DFT results

* Au3Sb2 (Ibam), P replacing Sb (P_Sb), 25% P: N12 density of electronic states g(E) within roughly 0.4 eV on either side of the Fermi level 0.422 states/eV per atom